{"formula": "pair of bare W(110) and, as its reference, amorphous SiO2 with 4.1 OH/nm²", "case": "initial uptake of HfCl4 after the inhibitor p-toluidine (100 Pa; a layer with a one-molecule gap in each cell wherever it stays), partial pressure of the precursor: 10 Pa", "xc": "transition-state theory on r²SCAN+rVV10 (no better than guessing on published processes)", "remark": "this method missed its lab check on sticking probabilities; first steps on ideal surfaces, not a film's selectivity; one patch of a glass that a learned potential made; the slab has a lower form; this approach missed its lab check on selectivity; uptake on W(110) may be too high", "log10 of the uptake rate on W(110) over that on SiO2 (150 °C)": 0.0, "log10 of the uptake rate on W(110) over that on SiO2 (250 °C)": 0.0, "log10 of the uptake rate on W(110) over that on SiO2 (350 °C)": 0.0}